Computed values

* bare TiN(100) surface, reaction [C2H2N3]* + Mo(CO)6 → [C2H2N3]Mo(CO)5* + CO at a full inhibitor layer of 1,2,4-triazole (bound by triazole → C2H2N3* + ½ H2; 5.6 per nm²), less one molecule per cell,, 1.78 nm² cell: optB88-vdW//r2SCAN+rVV10 (remark: not checked against measurements; from a constrained structure, not a true saddle) transition-state energy relative to the separated reactants 0.52 eV, ETS − EIS, with the adsorbed state as initial state (IS) 1.50 eV
* amorphous HfO₂ with 6.7×10¹⁴ OH/cm², reaction Hf(NMe2)4 → HfC8H24N4(H)* (in which the surface's O-H bond parts, with what it took from the surface in brackets; Hf(NMe2)4 = tetrakis(dimethylamido)hafnium) at a full inhibitor layer of (dimethylamino)dimethyl(3,3,3-trifluoropropyl)silane (bound by SiMe2(C2H4CF3)(NMe2) + H* → SiC5H10F3* + C2H7N; 1.7 per nm²), 1.19 nm² cell: optB88-vdW//r2SCAN+rVV10 (remark: not checked against measurements; one patch of a glass that a learned potential made) transition-state energy relative to the separated reactants -0.36 eV, ETS − EIS, with the adsorbed state as initial state (IS) 0.68 eV
* clean Cu(111) surface, reaction Ru(acac)3 → Ru(acac)2* + acac* (Ru(acac)3 = tris(acetylacetonato)ruthenium), 1.48 nm² cell: r2SCAN+rVV10 (remark: this method missed its lab check on barriers; the saddle may be that of another motion) transition-state energy relative to the separated reactants -0.78 eV
* (0001) surface of ruthenium with all fcc hollow sites occupied by hydrogen atoms, reaction MoOCl4 → MoCl4* + O*, 1.01 nm² cell: rev-vdW-DF2//r2SCAN+rVV10 (remark: r2SCAN+rVV10 missed its lab check on barriers) transition-state energy relative to the separated reactants 0.95 eV
* bare W(110), reaction Mo(cht)(CO)3 → C10H7MoO3* + H* (by C-H scission; Mo(cht)(CO)3 = tricarbonyl(cycloheptatriene)molybdenum) at a full inhibitor layer of butylphosphonic acid (bound by BuPO3H2 → PC4H10O3* + ½ H2; 5.4 per nm²), 1.48 nm² cell: optB88-vdW//r2SCAN+rVV10 (remark: not checked against measurements; a surface atom is drawn up, over an unknown barrier; from a constrained structure, not a true saddle; the inhibitors move aside, over an unknown barrier) transition-state energy relative to the separated reactants 8.87 eV, ETS − EIS, with the adsorbed state as initial state (IS) 9.68 eV, transition-state destabilization by the inhibitor (positive if raised), inhibited minus uninhibited surface at their respective best sites 13.58 eV